Formula, Space group, Theory, DOS near EF (about ±0.4 eV) [states/eV per atom]
Ag₈Al₃, No. 12, r2SCAN+D3(BJ)-ATM+SOC, 0.257